{"compound": "MnFeSi2", "space_group": "P21", "system": "double counting: fixed, kelvin: 600", "method": "r²SCAN+DMFT at 600 K with a fixed double counting", "magnetic ions' share of the states at the poorer edge of the gap by DMFT, taken as 0 if there is no gap or a wide band sets it [%]": 0.00}
{"compound": "Fe5SiB2", "space_group": "I4/mcm", "system": "u: 6.6, j: 1.0, double counting: fixed, kelvin: 600", "method": "r²SCAN+DMFT at 600 K with U = 6.6 eV, J = 1 eV and a fixed double counting", "magnetic ions' share of the states at the poorer edge of the gap by DMFT, taken as 0 if there is no gap or a wide band sets it [%]": 0.00}